MnBiSbSe₄, sheet / SCAN / magnetization M: 0.71 μB/atom
MnFe₂Ni₉ (No. 123), (110) in-plane biaxial strain of +3% / r2SCAN / magnetization M: 1.35 μB/atom
TiAl3N4 (Pm) / PBE / magnetization M: 0.12 μB/atom
MnZn₅O₆ (No. 156), under uniaxial strain of +3% in the [11-20] direction, other dimensions fixed / PBE / magnetization M: 0.41 μB/atom